crystal  system  theory  remark  result
S-doped 3C-SiC (F-43m) with 3.12% of the Si sites substituted (1.5×10²¹ cm⁻³)  periodic doping, neutral charge state, lattice vectors held at pristine r2SCAN values, 3m symmetry at the dopant, SOC off  LAK on r2SCAN geometries  not checked against measurements; the conduction band edge is ill-defined  shift of the fourth-lowest sublevel of the split conduction band minimum upon doping 1.276 eV; spectral weight, fourth-lowest split CBM level 7 %
4H-SiC (P63mc) doped with vanadium to 1.3×10²¹ cm⁻³ (2.78% of the silicon sites)  ordered neutral k-site dopants, 4 C neighbors, undoped-host lattice (r2SCAN), site sym. m, w/o SOC  TASK on r2SCAN geometries  not checked against measurements; another form is close in energy, and other methods may prefer it; the conduction band edge is ill-defined  shift on doping of the fourth-lowest level into which the conduction band edge splits (majority spin) 0.852 eV; spectral weight of the fourth-lowest level into which the conduction band edge splits (majority spin) 9 %
MoS2 (2H polytype, P63/mmc) containing 7.7×10²⁰ Fe atoms per cm³ on 4.17% of its Mo lattice sites  bulk layered crystal, periodic neutral dopants, undoped r2SCAN+rVV10 lattice, site symmetry mm2, no SOC  TASK on r2SCAN+rVV10 geometries  not checked against measurements; another form is close in energy, and other methods may prefer it  shift on doping of the fourth-lowest level into which the conduction band edge splits (minority spin) 0.215 eV; spectral weight of the fourth-lowest level into which the conduction band edge splits (minority spin) 14 %
4H-SiC (P63mc) with Se on 6.25% of the C sites (3.0×10²¹ cm⁻³)  periodic array of neutral dopants, site beside 4 Si (hexagonal), at the undoped r2SCAN lattice, site symmetry 3m, no spin-orbit coupling  TASK on r2SCAN geometries  not checked against measurements; the structure may be peculiar to so small a cell; another form is close in energy, and other methods may prefer it; the conduction band edge is ill-defined  shift of the fourth-lowest sublevel of the split conduction band minimum upon doping 0.413 eV; spectral weight, fourth-lowest split CBM level 22 %